Computed values

Crystal & Case & Theory & Remark & Energy change per molecule added on taking the packing density from 2.29 to 4.58 per nm² (negative if energy is released) [eV] \\
\hline
($\bar{1}$11) face of bare monoclinic HfO$_{2}$ & ordered monolayer of the alcohol C4H10O (R-OH → RO* + H*, R = butyl, H* on a surface anion) & optB88-vdW on rev-vdW-DF2 geometries & not checked against measurements; a small difference, which magnifies errors; at one density or more, protons moved, so the layer isn't quite the equation's product & -1.7 \\